First-principles data

1. InGaZnO4 [P2/m, No. 10], F_i defect, with its cations ordered, net spin 1 μB at charge 0 and 0 μB at charge -1: HSE ΔQ (0/-1) 5.18 amu^½ Å, largest atomic displacement between the 0 and -1 charge states 0.63 Å
2. gaseous Sr(OAc)2: PBE0-D3(BJ) shortest Sr-O bond length (center to ligand) 2.421 Å, largest Sr-O separation between central Sr and a ligand O 2.424 Å, IAO charge on the central Sr 1.84 e, q_Bader(Sr), central atom 1.70 e